Computed values

Crystal	Case	Functional	Remark	Fermi level, counted upwards from the conduction band minimum, at which the ion takes two electrons and parts into a neutral O vacancy and a distant ion (charge +1) [eV]
F_O defect in a-In-Ga-Zn-O with a cation ratio of In:Ga:Zn = 1:2:1	in place of an O atom that had two Zn neighbors at 1.87 and 1.91 Å and one In neighbor at 1.99 Å	HSE06 (relaxed in HSE06)	a learned potential made the glass; not checked against measurements; one site in one model	0.05